DFT results

## m-Hf0.5Zr0.5O2 (100) slab in vacuum (P21/c, 6 cation layers), alternating Hf and Zr planes, 1 × (2 N substituted for 3 O) per 27 Å² cell on each surface
one-shot HSE06 on r2SCAN+rVV10 orbitals and geometries results
remark: not checked against measurements; the k-mesh can miss a band edge
electron affinity from the bulk CBM, averaged over both surfaces: 1.23 eV

## amorphous SiO2 surface with an OH density of 4.1 nm⁻², reaction [C2H2N3]* + Mo(CO)6 → [C2H2N3]Mo(CO)5* + CO at a full inhibitor layer of 1,2,4-triazole (bound by triazole + OH* → C2H2N3* + H2O; 3.4 per nm²), less one molecule per cell,, at a gas pressure of 10 Pa, in a 1.45 nm² simulation cell
transition-state theory on optB88-vdW//r2SCAN+rVV10 results
remark: not checked against measurements; one patch of a glass that a learned potential made; the slab has a lower form; with estimated vibrations
kB T² d ln k_des/dT for the gaseous product at 250 °C: 0.32 eV
decadic logarithm of the rate constant for release of the gaseous product from the surface in s⁻¹ at 250 °C: 10.4

## Ta(HCl)(NH2)Cl3 adsorbed on the nitrogen-terminated (10-11) face of epsilon-phase TaN
optB88-vdW//rev-vdW-DF2 results
remark: the same calculation in rev-vdW-DF2 missed its lab check
formation energy taking Ta(s), HCl(g), NH3(g) and H2(g) as the reference states: -7.66 eV

## electron-impact ion-pair formation from gas-phase CuI2 giving CuI⁺ and I⁻
PBE0-D3(BJ)//ωB97X-D3(BJ) results
remark: not checked against measurements; the double hybrid and the other functionals disagree
reaction threshold energy from thermochemistry at 0 K: 7.74 eV

## corundum (Al2O3), Al vacancy, most favourable atomic arrangement for each defect charge
HSE results
remark: not checked against measurements
lowest principal value of the elastic dipole tensor for q = -3, EF = E_VBM (positive = expansive): -0.6 eV
intermediate principal value of the force dipole tensor (elastic dipole, positive for dilation of the crystal) in the -3 charge state, EF at the valence band top: 16.9 eV
largest elastic dipole eigenvalue at charge -3, Fermi energy at the valence-band maximum (positive if the lattice expands): 16.9 eV

## gallium nitride GaN, Fe interstitial defect, charge +2, spin 2, about Cs symmetry, nucleus: N with 4 Ga at 1.97 to 2.00 Å, 2.45 Å from the atom with the most spin, mean of 2 alike
HSE results
¹⁴N A-tensor eigenvalue of smallest magnitude: 3.23 MHz
¹⁴N principal hyperfine coupling constant (middle by magnitude): 3.48 MHz
¹⁴N hyperfine A-tensor eigenvalue with the largest absolute value: 5.83 MHz
core polarisation term of the ¹⁴N isotropic HFCC: -0.56 MHz

## Cl⁻ production by DEA to gas-phase SOCl2 with SOCl as the neutral fragment
PBE0-D3(BJ)//ωB97X-D3(BJ) results
remark: not checked against measurements
reaction threshold energy from thermochemistry at 0 K: -1.33 eV

## isolated neutral Na–I atom pair, for the lowest-energy unrestricted determinant found
scalar-relativistic r2SCAN results
spin-squared expectation value ⟨S²⟩ at 0.2 Å: 0.00
spin-squared expectation value ⟨S²⟩ at 0.25 Å: 2.00
spin-squared expectation value ⟨S²⟩ at 0.3 Å: 2.01
spin-squared expectation value ⟨S²⟩ at 0.35 Å: 2.00
spin-squared expectation value ⟨S²⟩ at 0.4 Å: 2.00
spin-squared expectation value ⟨S²⟩ at 0.45 Å: 2.01

## Pbcn HfO2 (100) slab in vacuum (6 cation layers), lattice allowed to relax in the film plane, areas evaluated as cut, nothing adsorbed, axes of the 4.9 × 5.7 × 5.2 Å cell
one-shot HSE06 on r2SCAN+rVV10 orbitals and geometries results
remark: not checked against measurements; the k-mesh can miss a band edge
electron affinity from the bulk CBM, averaged over both surfaces: 2.48 eV

## an isolated pair of neutral Ca and Ag atoms, lowest electronic state found, head-on collision, by centre-of-mass energy
scalar-relativistic Hartree-Fock results
remark: not checked against measurements
classical turning point at 1000 eV: 0.593 Å
classical turning point at 3000 eV: 0.4036 Å

## one Ir atom on free-standing monolayer 1T-PtS2 with one S vacancy in the upper face, at the transition state for passing through
r2SCAN+rVV10 results
deformation energy of the sheet: 4.52 eV

## threefold-coordinated (sp²) amorphous BN, one NH3 molecule
r2SCAN+rVV10 results
remark: not checked against measurements; the glass is a bond-switching model; for the intact gas, which may also react with the glass; in some cells a lower path may be missing, or the barrier is only a lower bound for its path, or one of the path's saddles is unconfirmed, so the barrier may be too low, or counted from a lower form of the glass
median Ea for diffusion (highest transition state on the easiest route through the glass vs. the most stable site, n = 5 cells): 4.43 eV
activation energy for diffusion with ZPE correction (peak of the most favourable route through the glass, measured from the lowest-energy site, median across 5 cells): 4.43 eV

## (0001)-oriented β-Si3N4 with 6.0 NH2 and 6.0 NH surface species per nm², gain peak (mostly the symmetric N-H stretch of hydrogen-bonded NH2 bonded to Si) in the infrared difference spectrum (after less before, reacting groups only, field normal to the surface, 20 cm-1 line width) of the step N-H* + HfCp(NMe2)3 → N-Hf(C5H5)(NMe2)2* + HNMe2, in-plane cell area of 1.5 nm²
r2SCAN+rVV10 results
remark: not checked against measurements; the product may have lower forms
infrared intensity per cell of a single line as high as the gain peak: 32 km/mol

## zinc-blende AlP in F-43m, O on P's site, charge +1, O relaxed off the site, no free-carrier scattering
r2SCAN + T-matrix and Boltzmann transport results
remark: this method missed its lab check on dopants that give free carriers; the defect's scattering is probably a little low
defect density threshold for 10% suppression of κph at room temperature: 7e+18 cm⁻³
defect density threshold for 50% suppression of κph at room temperature: 9e+19 cm⁻³

## short-circuited W(110)/Hf0.5Zr0.5O2(001)/W(110) capacitor with a polar Pca2_1 film, 8 cation planes thick, ordered alloy, bcc W strained to fit the film, abrupt single-domain model, polarization counted from cubic fluorite, with 1/2 O removed and 1/2 F added for each outermost cation at its top interface, polarized toward the top interface
r2SCAN+rVV10 results
remark: not checked against measurements; includes any change in the interface's reconstruction
energy change from the stoichiometric interface (relative to O2 and F2 at 0 K, uncorrected): 0.21 eV per O replaced

## InGaZnO4 in P2/m, N on O's site next to a vacancy of O, with its cations ordered, on the O site with 2 Ga + 2 Zn neighbours at a mean 2.03 Å and the O site with 3 In + 1 Zn neighbours at a mean 2.12 Å, net spin 1 μB at charge +2 and 0 μB at charge +1, in a metastable form at charge +1
HSE06 + one-dimensional multiphonon theory results
remark: the pair isn't bound at some charges; such values missed their lab check badly, and real capture can be far faster
direct multiphonon-emission cross section for valence-band hole capture at 150 K, q = +1: 1.1e-20 cm²
direct multiphonon-emission cross section for valence-band hole capture at 450 K, q = +1: 6.3e-19 cm²
direct multiphonon rate coefficient for hole capture at room temperature into the defect with initial charge q = +1: 1.4e-12 cm³/s
apparent activation energy Eσ for hole capture at charge +1, from the cross-section near 300 K: 0.09 eV

## isolated neutral Cr–Mn atom pair, energies in the center-of-mass system, collision at zero impact parameter, lowest state found
scalar-relativistic r2SCAN results
remark: not checked against measurements
classical turning point at 1000 eV: 0.509 Å
classical turning point at 3000 eV: 0.3456 Å

## amorphous multicomponent oxide with In, Ga and Zn cations in a mole ratio of 2:1:3, O atom (bonded to 2 In and 2 Zn; 2.66 Å from the defect) at an O vacancy (charge +2; the missing O was bonded to 1 In, 1 Ga and 2 Zn; nearest metals Zn at 2.1 Å, Zn at 2.1 Å, In at 2.4 Å, Ga at 2.6 Å and In at 3.0 Å)
HSE06 on r2SCAN geometries results
remark: such values missed their lab check; a learned potential made the glass
¹⁷O QCC (C_Q): -2.62 MHz

## electron-impact ion-pair formation from gas-phase RuCl3Br giving RuCl2Br⁺ and Cl⁻
PBE0-D3(BJ)//ωB97X-D3(BJ) results
remark: not checked against measurements; a ground state's spin is unsure
reaction threshold energy from thermochemistry at 0 K: 8.26 eV

## Langmuir–Hinshelwood step Rh(CH2CHCH2)3* + O* → Rh(CH2CHCH2)2(CH2CHCH)* + OH* on the (111) surface of Rh precovered with 10.2 O per nm², in-plane cell area 1.57 nm²
rev-vdW-DF2 results
C–H distance in the transition state, breaking bond: 1.34 Å
TS H···O distance (bond formation): 1.31 Å
magnitude of the TS imaginary frequency with the slab atoms held fixed: 1351 1/cm
Bader charge on the adsorbate in the transition state (net): -0.04 e
zero-point energy correction to the forward activation energy: -0.16 eV

## Al-substituted polar orthorhombic ZrO2 with Al on 6.25% of cation sites and 1.56% of the O sites vacant to compensate it, lattice-matched to the polar phase's (111) plane under +2% biaxial strain, own minimum-energy orientation, cation disorder from a single Zr30Al2O63 SQS
r2SCAN+rVV10 results
remark: not checked against measurements; the best-oriented polar phase is strongly distorted
shortest lattice parameter of the pseudocubic cell: 5.076 Å
length of the middle pseudocubic axis: 5.087 Å
longest pseudocubic lattice parameter: 5.304 Å

## beta-Ga2O3, N substitutional on O, threefold-coordinated O site with two tetrahedral Ga neighbors, +1 charge state, N displaced off-site, free-carrier scattering neglected, defect concentration 1×10²⁰ cm⁻³, directionally averaged
HSE06 (partly with r2SCAN force constants) + T-matrix and Boltzmann transport results
remark: the same calculation in r2SCAN missed its lab check on dopants that give free carriers; the defect's scattering is probably a little low; probably a little high, from the phonon mesh
reduction in lattice thermal conductivity at room temperature: 9.3 %
additional thermal resistivity at room temperature: 6.3 m K/kW

## the gas-phase reaction B(OtBu)3 + HF → BF(OtBu)2 + tBuOH
r2SCAN-D4//PBE0-D3(BJ) results
remark: not checked against measurements; the barrier from the reactants' complex may be much higher
single-step enthalpy of the transition state relative to separated reactants at 298 K: 53.9 kJ mol⁻¹

## ScAgGe in P-62m, r2SCAN structure
LAK + Boltzmann transport with a constant mean free path results
remark: not checked against measurements
Δρ⊥/ρ0 (orbital, averaged over three axes, Bλ = 100 T·nm): 3.0 %
Δρ⊥/ρ0 (orbital, averaged over three axes, Bλ = 1000 T·nm): 120 %
longitudinal orbital MR ratio [ρ(B) − ρ(0)]/ρ(0) at Bℓ = 100 T nm, three-axis mean: 1.0 %
longitudinal orbital MR ratio [ρ(B) − ρ(0)]/ρ(0) at Bℓ = 1000 T nm, three-axis mean: 22 %